Simulation summary

[HSE] Ba₂SbSnP in No. 11: closest atom–atom distance = 2.568 Å